First-principles data

At the r2SCAN with semicore states level, a Zn atom (bonded to 4 O at 1.93 to 2.02 Å) in a-InGaZnO4 at a low density of 4.75 g/cm³ (no defects, quench #3) (remark: such values missed their lab check; a learned potential made the glass) shows a ⁶⁷Zn C_Q of -16.3 MHz.